Simulation summary

formula, case, method, remark, distance from the attacked Na to the leaving O [Å], distance from the attacked Na to the molecule's O [Å], distance from the molecule's O to the transferred H [Å], distance from the leaving O to the transferred H [Å]
amorphous Na2Si2O5, "reaction Na-O + H2O → Na-OH + H-O of one molecule with one Na-O bond, at one 2.2 Å bond picked for a low transition state and for a low product, with the attacked Na bonded to 3 O, and the leaving O to 1 Si and 2 Na at angles of 87° and 145° to the bond, at the transition state", r2SCAN+rVV10, a learned potential made the glass; other bonds change too; the product is barely a minimum, 3.42, 2.22, 2.11, 0.99